Simulation summary

Q: What does WC give for the (110) surface plane of GeMn₂Ta [Fm3̄m, cubic] (6.2 Å thick)?
A: The work function is 4.26 eV.

Q: What does GGA-PBEsol give for the (101) surface plane of Au₂RuY₃ [P4/mmm, tetragonal] (9.9 Å thick)?
A: The work function is 3.30 eV.

Q: What does GGA-PBEsol give for a slab model of the (010) surface of AuCa₂Pd (~9 Å thick, indexed on the ordered crystal's axes, outermost Au replaced by Zn)?
A: The work function is 3.17 eV.

Task: estimate the rev-vdW-DF2 result for the (112̄0) surface plane of CSbTi₂ [R3̄m, rhombohedral] (9.6 Å thick).
Answer: work function 4.06 eV

Task: estimate the MS1 result for a slab model of the (010) surface of RuSeSn (~9 Å thick, indexed on the ordered crystal's axes, outermost Se replaced by Te).
Answer: work function 4.38 eV

Q: What does GGA-PBEsol give for a slab model of the (110) surface of Cu₅Mg (t_film ≈ 10 Å, surface ∥ parent {311}_cubic)?
A: The work function is 4.53 eV.

Task: estimate the r2SCAN+D3(BJ)-ATM result for the (101) surface of PdAuIn4 [P4/mmm] (3.7 Å film).
Answer: work function 4.02 eV

Q: What does GGA-PBEsol give for the (100) surface plane of Au₆NiPd [I4/mmm, tetragonal] (6.0 Å thick)?
A: The work function is 5.37 eV.

Q: What does PBEsol+SOC give for the (100) surface of BaPt2Al2 [P4/nmm] (6.6 Å film)?
A: The work function is 3.44 eV.

Q: What does HSEsol give for the (100) surface plane of CrRu₂ [C2/m, monoclinic] (4.6 Å thick)?
A: The work function is 4.37 eV.

Task: estimate the HSEsol result for the (110) surface plane of MgSc₂Zn [P4mm, tetragonal] (8.9 Å thick).
Answer: work function 3.26 eV

Q: What does LDA give for the (010) surface plane of C₂N₂Ti₅V₃ [Cm, monoclinic] (10.2 Å thick)?
A: The work function is 3.12 eV.

Task: estimate the HSE06 result for a slab model of the (112̄0) surface of LaSi₃Ta (~9 Å thick, indexed on the ordered crystal's axes, outermost Si replaced by Ga).
Answer: work function 4.31 eV

Task: estimate the GGA-PBEsol result for the (110) surface plane of F₃InV [C2/m, monoclinic] (11.1 Å thick).
Answer: work function 3.75 eV

Q: What does LDA give for a two-dimensional crystal of S₃SnTeZr (remark: doubtful)?
A: The work function is 5.63 eV.

Task: estimate the GGA-PBEsol result for the (110) surface plane of Au₃Bi₂In₂ [C2/m, monoclinic] (4.1 Å thick) (remark: doubtful: the cells may differ in a second way, such as a distortion that only some of them made, so their differences needn't come from the stated change).
Answer: work function 4.32 eV

Task: estimate the r²SCAN result for the (100) surface plane of AsPt₃Y [I4mm, tetragonal] (4.0 Å thick).
Answer: work function 3.95 eV

Task: estimate the rev-vdW-DF2 result for the (110) surface of MnP-type PdSi [Pnma] (7.3 Å film).
Answer: work function 4.73 eV

Q: What does HSE06 give for the (010) surface plane of CoZr₄ [Ibam, orthorhombic] (12.6 Å thick)?
A: The work function is 3.48 eV.

Task: estimate the r2SCAN+SOC result for the (100) surface plane of HfMo₂Ta₆ [C2/m, monoclinic] (9.8 Å thick).
Answer: work function 3.93 eV

Task: estimate the BEEF-vdW result for the (001) surface of TaMoB [Cmcm] (6.3 Å film).
Answer: work function 4.11 eV

Q: What does HSE06 give for the (001) surface plane of CrIr₂ [Cmcm, orthorhombic] (10.6 Å thick)?
A: The work function is 5.17 eV.

Task: estimate the r2SCAN+D3(BJ)-ATM+SOC result for the (001) surface plane of Ir₅Rh₄ [Immm, orthorhombic] (11.4 Å thick).
Answer: work function 5.48 eV

Task: estimate the r²SCAN result for the (001) surface plane of Ta₁₀W [C2/m, monoclinic] (12.3 Å thick).
Answer: work function 3.92 eV

Task: estimate the r²SCAN result for the (112̄0) surface plane of AuPt₂Ru [R3̄m, rhombohedral] (5.5 Å thick).
Answer: work function 5.11 eV

Task: estimate the HSE06 result for the (101̄1) surface plane of CaMg₃ [P6₃/mmc, hexagonal] (11.8 Å thick).
Answer: work function 3.46 eV

Task: estimate the LDA result for the (110) surface plane of CoRh₂Ru [P4/mmm, tetragonal] (3.7 Å thick).
Answer: work function 5.35 eV

Q: What does MVS give for the (100) surface of V4NiGa [Cmmm] (9.8 Å film)?
A: The work function is 4.67 eV.

Q: What does HSE06 give for the (010) surface plane of Ge₄MoW [Cmmm, orthorhombic] (8.2 Å thick)?
A: The work function is 4.45 eV.

Q: What does r2SCAN+SOC give for the (112̄0) surface plane of C₄MoTi₂V [R3m, rhombohedral] (4.5 Å thick)?
A: The work function is 4.12 eV.

Task: estimate the AM05 result for the (010) surface plane of S₆Sc₅Y [C2/m, monoclinic] (11.0 Å thick).
Answer: work function 2.68 eV

Task: estimate the r2SCAN+SOC result for the (112̄0) surface plane of B₄HfZr [P6/mmm, hexagonal] (4.7 Å thick).
Answer: work function 4.06 eV